compound; symmetry; system; functional; result
Ga2Fe3Te6; P-3m1; double counting: fixed, bands: pbesol, kelvin: 600; PBEsol+DMFT at 600 K with a fixed double counting; "magnetic ions' share of the states at the poorer edge of the gap by DMFT, taken as 0 if there is no gap or a wide band sets it 0.00 %; mean lasting moment of the Fe atoms by DMFT 2.88 μB"
calcium nickel nitride; P42/mmc; double counting: fixed, bands: r2scan, kelvin: 600; r²SCAN+DMFT at 600 K with no U on the anions and a fixed double counting; magnetic ions' share of the states at the poorer edge of the gap by DMFT, taken as 0 if there is no gap or a wide band sets it 0.00 %
BaTi2As2; I4/mmm; double counting: fixed, bands: r2scan, kelvin: 600; r²SCAN+DMFT at 600 K with a fixed double counting; magnetic ions' share of the states at the poorer edge of the gap by DMFT, taken as 0 if there is no gap or a wide band sets it 0.00 %
Ru3MnAs8; P2/m; double counting: fixed, bands: pbesol, kelvin: 600; PBEsol+DMFT at 600 K with a fixed double counting; magnetic ions' share of the states at the poorer edge of the gap by DMFT, taken as 0 if there is no gap or a wide band sets it 0.00 %